First-principles data

With r²SCAN+rVV10, we obtain for a top Ti atom (originally bonded to 4 O and 2 F) carrying 4 NMe2 (the surface has 4 F fewer) on anatase TiO₂(101) covered with 10.3 F per nm² (surface area of 1.16 nm² per cell) (remark: a state may be metastable) a Bader charge of the Ti atom of 2.13 e, a Σq_Bader over the ligands of -1.58 e, an outward shift of the Ti atom of 1.98 Å, a shortest bond distance from the Ti atom to the surface of 2.24 Å and a number of surface bonds retained by the Ti atom of 2.